Calculated properties

PtNi₃O₆ (R3), cobalt at the nickel position (site 3 of 3), 1 in 12
functional: r2SCAN
total magnetic moment per cell: 1 μB
maximum site-projected spin moment: 2.428 μB

Zr₂TiN (Immm)
functional: PET-OMAD-S (machine-learned potential)
atomic volume: 16.5 Å³/atom

Pt2Ni2Cu5Al (C2), (100) surface, 4.2 Å film
functional: HSE06
DOS near E_F (about ±0.2 eV): 0.304 states/eV per atom

In₃Ga₂Al₃P₈ (Pm), neutral phosphorus self-interstitial, 32-atom cell
functional: r²SCAN+D3(BJ)-ATM
calculated energy gap between occupied and unoccupied states: 0.000 eV